First-principles data

Calculations on SrAl2Ge2O8 (C2/c) with DFT-r2SCAN yield an electric field gradient V_zz at Sr of -6.34 ×10²¹ V/m², an asymmetry parameter of the electric field gradient at Sr of 0.10, a modulus of the strontium nuclear quadrupole coupling e²Qq/h of 46.8 MHz and a highest-frequency Sr NQR line of 7.79 MHz.
With DFT-r2SCAN, we obtain for Al2H3P3O9 (P6_3/m, #176) an electric field gradient V_zz at Al of 0.24 ×10²¹ V/m², an asymmetry parameter of the electric field gradient at Al of 0.00, a modulus of the aluminum nuclear quadrupole coupling e²Qq/h of 0.838 MHz, a highest-frequency Al NQR line of 0.251 MHz, an electric field gradient V_zz at H of 1.79 ×10²¹ V/m² and an asymmetry parameter of the electric field gradient at H of 0.00.